Computed values

r2SCAN+rVV10 run on a 3-atom Mo cluster on α-cristobalite SiO2(101) with 2.4 OSiMe3 and 2.4 OH per nm², lowest form found, unreacted with the surface (remark: this method missed its lab check; an atom lies within the surface; may include a change of the surface itself; rests on an intact structure that is metastable against reacting with the surface) finished: binding energy per atom against isolated adatoms (positive if bound) = 1.47 eV, energy to detach one atom as an isolated adatom = 1.76 eV
DFT-PBEsol run on Au_5/CH₃–Si(111) (one CH₃ on each top-layer Si atom), most stable structure located, not reacted with the substrate (remark: the same calculation in r2SCAN+rVV10 missed its lab check; may include a change of the surface itself; a larger cell may hold a lower, longer shape) finished: binding energy per atom against isolated adatoms (positive if bound) = 1.58 eV, energy to detach one atom as an isolated adatom = 1.74 eV
r2SCAN+rVV10 run on a 3-atom Co cluster on bare TiN(100), lowest form found, unreacted with the surface (remark: this method missed its lab check) finished: binding energy per atom against isolated adatoms (positive if bound) = 0.77 eV, energy to detach one atom as an isolated adatom = 1.19 eV, binding energy per atom against free atoms (positive if bound) = 3.10 eV